## silicon(IV) oxide (SiO$_2$) [P$\bar{4}$2$_1$m], (101) slab
r2SCAN results
surface energy σ: 0.9 J/m2
experiment: SiO2 (phase not stated): mean surface energy = 0.287 J/m²

## ScAgO$_2$(110) [Pna2$_1$]
r2SCAN results
surface energy σ: 0.8 J/m2

## Ca6FeN5 [C2], (100) surface
r2SCAN results
surface energy σ: 0.7 J/m2

## MoTc2C2 [P63/mmc], (20-21) surface
r2SCAN results
surface energy σ: 3.3 J/m2

## ThSn2O6 [Pca21], (130) surface
r2SCAN results
surface energy σ: 1.4 J/m2

## GaPdLi(0001) [P$\bar{3}$m1]
r2SCAN results
surface energy σ: 0.9 J/m2

## Ba3Au4Ga4 [Immm], (103) surface
r2SCAN results
surface energy σ: 0.7 J/m2

## BeGeF6 [R-3], (11-20) surface
r2SCAN results
surface energy σ: 0.3 J/m2